Computed values

- Y3GeS2 (space group P-3m1): DFT (r2SCAN) resistivity at 300 K of a square wire 8 nm wide in r2SCAN, with any correction for spin-orbit coupling 64.3 μΩ cm, Drude lifetime of the electrons at 300 K in r2SCAN, with any correction for spin-orbit coupling 9.2 fs, phonon-limited resistivity at 77 K by Ziman's formula in r2SCAN, with any correction for spin-orbit coupling 5.42 μΩ cm, plasma energy in r2SCAN, with any correction for spin-orbit coupling 3.80 eV, rise of the phonon-limited resistivity with temperature at 300 K in r2SCAN, with any correction for spin-orbit coupling 0.367 % per K, ratio of the highest to the lowest resistivity by direction 1.01